| formula | symmetry | theory | unit-cell parameter a [angstrom] | cell parameter along the b axis [angstrom] | unit-cell edge length c [angstrom] |
|---|---|---|---|---|---|
| LaScGe2O7 | No. 5 | DFT-HSE06 | 7.055 | 8.958 | 4.865 |